Compound	Symmetry	System	Functional	Remark	Result	expt.
InHf3C2 MAX phase	-	-	r²SCAN	-	modulus of elasticity in shear 119 GPa; Young's modulus (Y) 286 GPa	-
BeGeP2	I-42d	-	r²SCAN	-	maximum directional lattice thermal conductivity at 300 K from the Boltzmann transport equation with r2SCAN 69.90 W/(m·K); κL(isotopically pure)/κL(natural) − 1 (r2SCAN, 300 K) 19.4 %	-
La-Cu-In compound La3Cu2In3	C2/m	(10-1) face	r²SCAN	-	γ_surf 0.9 J m⁻²	-
niobium manganese silicide NbMnSi	P-62m	-	r2SCAN, with independent particles	-	193 nm k value of the film 2.07; film refractive index at 193 nm 2.01; absorber thickness for OD = 3 at λ = 193 nm 51 nm	-
V5GeB2	I4/mcm	-	r2SCAN+rVV10	-	density 6.44 g/cm³; formation energy ΔEcp relative to the most competing phases -27 meV per atom; cohesive energy 5.84 eV/atom; total DOS at the Fermi energy 0.43 per eV per atom	-
magnesium hafnium nitride MgHfN2	I41/amd	-	a photodiode's simulation (drift-diffusion, with HSE06's gap and carriers and r2SCAN's spectrum)	-	η × f_3dB 0.00 GHz	-
Ge2Te3	C2/m	temperature: 300	Boltzmann equation in r2SCAN+rVV10	-	κl,avg (300 K, phonon BTE, r2SCAN) 0.64 W/(m·K); minimum over directions of the lattice thermal conductivity κl at 300 K from r2SCAN Boltzmann transport 0.34 W/(m·K); anisotropy factor κ_lat(max)/κ_lat(min) at T = 300 K from the BTE with the r2SCAN meta-GGA 2.57; mean relative phonon linewidth at 300 K (r2SCAN) 2.4 %; wave-like tunneling fraction of the lattice thermal conductivity at 300 K calculated with r2SCAN 11.07 %	-
barium strontium bismuth oxide BaSr3Bi2O	I4mm	temperature: 600, bands: hse06, carriers: electrons, doping: 19	AMSET without the carriers' screening of phonons (r2SCAN's bands fitted to HSE06's, with spin-orbit coupling)	-	μe (AMSET, 600 K) 41 cm2/V·s; electron drift mobility along the second-best axis at T = 600 K from AMSET 58 cm2/V·s; Fröhlich scattering fraction for electrons in the impurity-free crystal at 600 K 96 %; polar optical phonon scattering rate of electrons in the pure crystal at 600 K 164.1 per ps; μn from AMSET at 600 K and 10¹⁹ electrons/cm³ 35 cm2/V·s; electron conductivity σn at 600 K (10¹⁹ electrons/cm³, AMSET) 57 S/cm	-
Fe-Ni compound Fe7Ni	Im-3m	-	r²SCAN	-	enthalpy of formation 0.0 eV/atom	-
niobium vanadium oxide NbVO4	C2/m	-	r2SCAN+U	-	enthalpy of formation -2.8 eV/atom	-
UH8C6O6	P-1	-	r²SCAN	-	modulus of elasticity in shear 8 GPa; Young's modulus (Y) 20 GPa	-
Mg2CdO3	I4/mmm	wavelength: 470, thickness: 500, diameter: 20, bias: 1.2, gap: HSE06, bands: semilocal	a photodiode's simulation (drift-diffusion, with HSE06's gap and AMSET on r2SCAN's bands)	for evenly absorbed light, since the calculation absorbs none	photodetector bandwidth 20.83 GHz; saturation photocurrent density 7533.1 A/cm²	-
ilmenite-type MgGeO3	R-3	-	r2SCANh, of the electrons alone, at long wavelengths	-	Δn 0.076; index of refraction 1.810	MgGeO3 (phase not stated): refractive index = 1.755 (at 589 nm, middle principal value)
Ba8Nb7O24	P-3m1	-	r²SCAN	-	compression modulus 141 GPa	-
calcium tantalum oxide Ca5Ta4O15	P-3c1	-	r2SCANh	-	magnetization M 0.0 μB/atom	-
sodium cobalt manganese oxide Na3Co3MnO8	R-3m	-	Boltzmann equation in r2SCAN+U	without scattering by spins	κL,max/κL,min (r2SCAN+U, 300 K) 3.63; lattice thermal conductivity along the least conductive direction at 300 K (r2SCAN+U) 5.64 W/(m·K); κl,avg (300 K, phonon BTE, r2SCAN+U) 15.53 W/(m·K)	-
zirconium niobium oxide ZrNbO4	C2/m	-	r2SCAN+rVV10	-	enthalpy of formation -3.2 eV/atom	-
InSiS3	R-3	-	optB86b-vdW	-	enthalpy of formation -0.6 eV/atom	-
Li-Ti-Pt compound LiTiPt2	I4/mmm	-	r²SCAN	-	magnetization M 0.0 μB/atom	-
Dy2TeS2	Pnma	-	r2SCAN, on the structure from HSE06, of the electrons alone, at long wavelengths	-	n (r²SCAN) 2.975; birefringence calculated with r²SCAN 0.206	-
dicalcium hexaborate	P21/c	-	r²SCAN	-	enthalpy of formation -2.9 eV/atom	Ca2B6O11 (phase not stated): formation enthalpy = -1290 kcal/mol (single crystal, 298 K)
radium molybdenum nitride Ra5MoN5	C2/m	-	r2SCAN+rVV10	-	maximum directional lattice thermal conductivity at 300 K from the Boltzmann transport equation with r2SCAN 1.94 W/(m·K)	-
magnesium rhodium oxide MgRh3O6	P2/m	-	r²SCAN	-	magnetization M 0.0 μB/atom	-
MgB4	Pnma	-	r2SCAN+rVV10	-	density 2.53 g/cm³; formation energy ΔEcp relative to the most competing phases -3 meV per atom; cohesive energy 5.58 eV/atom	density = 2.495 g/cm³ (pycnometry)